{"formula": "Mg4Zn4S5Te3", "sg": "P3m1, No. 156", "case": "bromine incorporated on the sulfur sublattice (Br_S) (site 3 of 5), 1 out of 15", "xc": "DFT-HSE06", "remark": "doubtful: it includes the strain energy of another functional's geometry", "substitution energy [eV]": 1.50}
{"formula": "tantalum disulfide", "sg": "R-3m, No. 166", "case": "molybdenum incorporated on the tantalum sublattice (Mo_Ta), 1 out of 8", "xc": "rVV10", "substitution energy [eV]": 1.32}
{"formula": "B11 TiAg", "sg": "P4/nmm, No. 129", "case": "cobalt incorporated on the silver sublattice (Co_Ag), 1 out of 16", "xc": "DFT-HSE06", "substitution energy [eV]": 1.20}
{"formula": "HfSnS2Te2", "sg": "Cm, No. 8", "case": "arsenic incorporated on the tellurium sublattice (As_Te) (site 3 of 3), 1 out of 12", "xc": "DFT-r2SCAN", "substitution energy [eV]": 1.14}
{"formula": "triiron aluminide", "sg": "P4/mmm, No. 123", "case": "manganese incorporated on the iron sublattice (Mn_Fe) (next to 2 Al and 12 Fe), 1 out of 24", "xc": "SevenNet-0 (machine-learned potential)", "remark": "doubtful: it relaxed to a cell whose proportions differ from the given one's by over 8%", "substitution energy [eV]": -0.07}
{"formula": "Cs2TlSb", "sg": "Imm2", "case": "Si substituting for Sb, 1 in 9", "xc": "DFT-r2SCAN", "substitution energy [eV]": 2.09}
{"formula": "MgHgSi2P4", "sg": "I-4", "case": "Cd substituting for Hg, 1 in 5", "xc": "DFT-r2SCAN", "substitution energy [eV]": -0.65}
{"formula": "wurtzite zinc sulfide", "case": "hafnium incorporated on the zinc sublattice (Hf_Zn), 1 out of 18", "xc": "vdW-DF2", "substitution energy [eV]": 1.20}
{"formula": "L12-ordered Fe3Pt", "case": "tin incorporated on the platinum sublattice (Sn_Pt), 1 out of 8", "xc": "DFT-HSE06", "remark": "doubtful: the cells may be in different spin or electronic states, so their differences needn't come from the stated change", "substitution energy [eV]": 1.15}
{"formula": "Hg10SSeTe8", "sg": "P1, No. 1", "case": "phosphorus incorporated on the tellurium sublattice (P_Te) (site 7 of 8), 1 out of 16", "xc": "DFT-HSE06", "remark": "doubtful: it includes the strain energy of another functional's geometry", "substitution energy [eV]": 1.33}
{"formula": "wurtzite BeO", "sg": "P63mc", "case": "H substituting for O, 1 in 36", "xc": "DFT-r2SCAN", "substitution energy [eV]": 9.47}
{"formula": "NbVP", "sg": "P31m", "case": "Mo substituting for V, 1 in 9", "xc": "DFT (LDA)", "remark": "doubtful: it includes the strain energy of another functional's geometry", "substitution energy [eV]": 0.55}
{"formula": "Sc3Ni2In4", "sg": "P-6, No. 174", "case": "gallium incorporated on the indium sublattice (Ga_In) (11-fold site), 1 out of 12", "xc": "optPBE-vdW", "remark": "doubtful: it includes the strain energy of another functional's geometry", "substitution energy [eV]": -0.39}
{"formula": "Nb2MnPd", "sg": "P4/mmm, No. 123", "case": "cobalt incorporated on the palladium sublattice (Co_Pd), 1 out of 8", "xc": "DFT-r2SCAN", "substitution energy [eV]": 1.29}
{"formula": "Ba2CaAl2As4", "sg": "P-1, No. 2", "case": "germanium incorporated on the aluminum sublattice (Ge_Al), 1 out of 8", "xc": "DFT-HSE06", "remark": "doubtful", "substitution energy [eV]": 1.81}
{"formula": "MgZnSn2As4", "sg": "I-4", "case": "Ga substituting for Mg, 1 in 5", "xc": "DFT (LDA)", "remark": "doubtful: it includes the strain energy of another functional's geometry", "substitution energy [eV]": 0.85}
{"formula": "Ga4TeS3", "sg": "Cm, No. 8", "case": "selenium incorporated on the sulfur sublattice (Se_S) (site 1 of 3), 1 out of 12", "xc": "HSE06+D3(BJ)", "substitution energy [eV]": 0.25}
{"formula": "Mg2Ir2Si", "sg": "C2/m, No. 12", "case": "gold incorporated on the iridium sublattice (Au_Ir), 1 out of 12", "xc": "DFT (LDA)", "remark": "doubtful: it includes the strain energy of another functional's geometry", "substitution energy [eV]": 1.14}
{"formula": "Ti2VMo2", "sg": "R-3m, No. 166", "case": "niobium incorporated on the titanium sublattice (Nb_Ti), 1 out of 14", "xc": "PET-OMat-S (machine-learned potential)", "substitution energy [eV]": 0.11}
{"formula": "LaLuCu2O2Se2", "sg": "P4mm, No. 99", "case": "arsenic incorporated on the selenium sublattice (As_Se) (site 2 of 2), 1 out of 8", "xc": "DFT-PBEsol", "substitution energy [eV]": 1.11}
{"formula": "theta-manganese mononitride", "sg": "I4/mmm, No. 139", "case": "zinc incorporated on the manganese sublattice (Zn_Mn), 1 out of 16", "xc": "DFT-HSE06", "substitution energy [eV]": 1.36}
{"formula": "B3P2Sb", "sg": "P3m1", "case": "S substituting for P (site 4 of 4), 1 in 16", "xc": "DFT-r2SCAN", "substitution energy [eV]": 1.78}
{"formula": "ScTl2SbTe4", "sg": "P2/m", "case": "Hg substituting for Tl (site 1 of 2), 1 in 8", "xc": "r2SCAN+rVV10", "substitution energy [eV]": 0.79}
{"formula": "tantalum disilicide", "sg": "P3_212, No. 153", "case": "bismuth incorporated on the silicon sublattice (Bi_Si), 1 out of 18", "xc": "DFT-HSE06", "remark": "doubtful: it includes the strain energy of another functional's geometry", "substitution energy [eV]": 3.30}